## decomposition of adsorbed RuO(C2H5)F3 to adsorbed RuOF3 and adsorbed C2H5 on the Ru(0001) surface
optB88-vdW//rev-vdW-DF2 results
remark: this method puts whole depositions too far uphill
energy change of the surface reaction, each species adsorbed on its own: -0.14 eV

## bare (10-10) face of AlN, C atom (in CH3O; bonded to 3 H and O) of reacted MeOH (split into CH3O (on Al) and H (on N)), θ = 1.08 nm⁻²
HSE06 ΔSCF on r2SCAN+rVV10 geometries results
remark: not checked against measurements; other products may be lower
C 1s ΔBE vs. C bonded to 3 H and O in MeOH gas: -2.12 eV

## monoclinic HfO2 in P21/c, interstitial Ir, net spin 1 μB at charge +2 and 0 μB at charge +1
HSE results
remark: such barriers missed their lab check, and real ones can be far lower
ΔE_b for electron capture, q = +2 (classical, from potential energy curves along the configuration coordinate): 1.34 eV
Marcus barrier height for electron trapping at the defect with charge +2: 1.55 eV

## adsorption system of SiH2Cl2 on hydroxylated TiO2(001) (anatase), 4.7 terminal OH nm^-2, molecular adsorbate, areal density 0.78 nm⁻²
r2SCAN+rVV10 results
remark: partly dissociated, with a bond stretched by over 18%; the real surface's reconstruction is left out
adsorbate net charge from Bader analysis: 0.19 e
VL shift upon adsorption: -0.02 eV

## reaction SOBr⁺(g) → SBr(g) + O⁺(g)
ωB97M-V//ωB97X-D3(BJ) results
remark: not checked against measurements; unsure, as CCSD(T) disagrees
reaction energy for dissociation at 0 K: 9.05 eV

## monoclinic zirconium(IV) oxide, Rh_Zr center, total magnetic moment 0 μB for q = -1 and 1 μB for q = -2
DD-r2SCAN results
remark: one charge is never the lowest (negative U); the host also self-traps holes; such barriers missed their lab check, and real ones can be far lower
hole capture barrier E_b (classical, CCD, initial charge state q = -2): 2.08 eV
Marcus barrier for valence-band hole capture by the -2 charge state: 1.65 eV

## amorphous Ga2O3, O atom (bonded to 3 Ga; 3.85 Å from the defect) at an O vacancy (charge 0; the missing O was bonded to 3 Ga; nearest metals Ga at 1.7 Å, Ga at 1.9 Å, Ga at 3.1 Å, Ga at 3.2 Å and Ga at 3.7 Å)
r²SCAN results
remark: such values missed their lab check; a learned potential made the glass; includes a lasting rearrangement of the glass
¹⁷O NMR quadrupolar coupling parameter C_Q: 5.98 MHz
quadrupolar asymmetry parameter η_Q: 0.17

## gas-phase dissociation WOCl4(NHMe2)⁺ (in loosely held pieces) → WOCl3(NHMe2)⁺ + Cl
ωB97M-V//ωB97X-D3(BJ) results
remark: not checked against measurements
reaction energy for dissociation at 0 K: 1.17 eV

## Ni(acac) adsorbed on Al/Ni-terminated NiAl(110), acac: acetylacetonate
RPBE//rev-vdW-DF2 results
remark: the same calculation in rev-vdW-DF2 missed its lab check
formation energy referenced to solid Ni and gas-phase CH4, H2O and H2: 6.22 eV

## Si(100)-(2×1), with one H on each dimer atom, then modified (H replaced by Cl: 6.8 per nm²), recoil ejection of SiCl from the surface, kick along the outward normal to the group SiCl as a whole, which has 3 Si-Si bonds to the surface and whose Si lies 1.94 Å below the highest atom, 1.18 nm² cell at 0 K
HSE06 on r2SCAN geometries results
remark: the same calculation in r2SCAN missed its lab check on differences between elements' cohesive energies
energy required to fully detach neutral SiCl without re-optimisation of either fragment: 6.27 eV

## substitutional Cl on Cu sites at the θ-CuAl2 (101)[010] symmetric tilt boundary, 1.08 solutes per nm² of boundary
r²SCAN results
remark: not checked against measurements; a lower structure of the clean boundary exists
segregation energy at the most favorable site relative to the corresponding bulk CuAl2 site, negative if segregating: -1.68 eV

## clean α-Al2O3(0001) surface, ordered monolayer of the thiol C11H24OS (R-SH → RS* + H*, R = 11-hydroxyundecyl, H* on a surface anion), coverage 2.56 molecules nm⁻², 1 per surface cell
rev-vdW-DF2 results
remark: this kind of calculation missed its lab check; such tilts were far too large
cant angle of the chains from the surface normal: 66 degrees

## amorphous SiO2 with 4.1 OH per nm², bis(tert-butylimido)bis(dimethylamido)molybdenum adsorbed on a full inhibitor layer of trimethoxy(propyl)silane (bound by Si(nPr)(OMe)3 + H* → SiC5H13O2* + CH4O; 2.8 per nm²), 1.45 nm² cell, gas at 10 Pa
transition-state theory on HSE06-D3(BJ)//r2SCAN+rVV10 results
remark: not checked against measurements; one patch of a glass that a learned potential made; the slab has a lower form; with estimated vibrations
log₁₀ of the equilibrium fractional surface coverage of the undissociated molecule at 250 °C, reactions excluded: -8.9

## a-SiN:H with 20 at.% H (Si44N62H26 model), reaction Si-H + H2O → Si-OH + H2 of one molecule with one Si-H bond, at one 1.48 Å bond picked for a low transition state, with the attacked Si bonded to 1 H and 3 N, and the leaving H to 1 Si, before the molecule comes
r2SCAN+rVV10 results
remark: the glass is a bond-switching model
q_Bader(attacked Si): 3.00 e
Bader charge on the leaving H atom: -0.68 e

## Si–Br bond-breaking reaction of SiH3-Br with water in the aqueous phase, 3 additional explicit water molecules, pure water, associative mechanism
DLPNO-CCSD(T)/CBS//B3LYP-D4 plus ωB97M-V/SMD solvation results
remark: this method missed its lab check; the change with temperature is unreliable; rough, as its top isn't a saddle
log10(k_Eyring/s⁻¹) per bond at 80 °C in pure water: 8.6
log10(k_Eyring/s⁻¹) per bond at 160 °C in pure water: 8.2

## cubic Ir (iridium) in Fm-3m, hydrogen hopping between interstitial positions, H2 pressure of 1 bar, dilute-solution approximation, neglecting tunneling and compound formation
RPBE + harmonic transition-state theory on rescaled r2SCAN geometries and vibrations results
remark: the same calculation in r2SCAN missed its lab check on activation energies
log₁₀ of the permeability Φ (atoms m⁻¹ s⁻¹) at 100 °C: -0.8
log₁₀ of the permeability Φ (atoms m⁻¹ s⁻¹) at 400 °C: 8.2
log₁₀ of the permeability Φ (atoms m⁻¹ s⁻¹) at 800 °C: 12.4